First-principles data

lithium borocarbide (LiBC) (P6<sub>3</sub>/mmc) was studied in HSE06 hybrid DFT, where its volume equals 7.5 Å³ per atom.

Within r2SCAN+U, Sr<sub>4</sub>Mg<sub>3</sub>BeCo<sub>4</sub>(PO<sub>4</sub>)<sub>8</sub> (P1) is found to have a volume of 11.7 Å³ per atom.

Within r2SCAN+rVV10, Ag<sub>16</sub>Hg<sub>8</sub>CrSn<sub>7</sub>Se<sub>32</sub> (Cm) is found to have a volume of 27.3 Å³ per atom.

CsBi<sub>2</sub>Br<sub>7</sub> (P-1) was studied in r2SCAN+rVV10, where its volume equals 35.8 Å³ per atom.